Q: What does PBEsol give for Ru2Si3 (space group Pbcn) (+3.6% shear strain between [001] and [100])?
A: The mean NN distance is 2.346 angstrom, the shortest Si–neighbor distance in the first coordination shell is 2.310 angstrom and the longest center-to-vertex distance in the Si coordination polyhedron is 2.844 angstrom.